AgCuF6 (space group P312) by r2SCAN meta-GGA (remark: doubtful) => lattice constant c 4.693 Å
Ag7Cu3 (space group C2/m) by HSE06 hybrid DFT => density of states within about 0.2 eV of the Fermi level 0.228 states/eV per atom
ZnAg2SnS4 (space group I222) by DFT (PBEsol) => hole mass (harmonic mean over directions) 0.428 m_e
KCs3I4 (space group Cmmm) by r2SCAN meta-GGA => lowest optical phonon at the zone centre (negative if imaginary) 20.93 cm⁻¹